First-principles data

At the PBE0@PBE level, Sn2Ge3SiN8 (space group C2, No. 5) (+2.4% biaxial strain in the (001) plane) shows a calculated Eg of 2.73 eV.

At the LAK level, SrPd2AsGe (space group I4mm, No. 107) shows a DOS within ~0.2 eV of EF of 0.435 states/eV per atom.

According to MACE-MPA-0 (machine-learned potential), MnFePtNi9 (space group P4mm, No. 99) has a heat of formation of -0.09 eV per atom.

According to PBE, YSc2In3N6 (space group Cm, No. 8) (-2.4% biaxial strain in the (001) plane) has a V/N of 12.5 Å³ per atom.